{"compound": "Al5CuMo2", "space_group": "P4/mmm", "method": "PBEsol", "DOS within ~0.2 eV of EF [states/eV per atom]": 0.131}
{"compound": "AlAu2Mg", "space_group": "Cm", "method": "vdW-DF3-opt1", "remark": "doubtful: it includes the strain energy of another functional's geometry", "ΔEf [eV per atom]": -0.5}
{"compound": "Ti2MgO4", "space_group": "Fd-3m", "system": "ε_biax = +3% in the (110) plane, all other strains zero", "method": "PET-OMat-S (machine-learned potential)", "remark": "without LO-TO splitting", "top zone-centre optical mode [cm^-1]": 572}
{"compound": "AlB3N4", "space_group": "P-43m", "system": "+3% uniaxial strain along [111], other dimensions held", "method": "HSE06", "theoretical VBM–CBM gap [eV]": 4.9}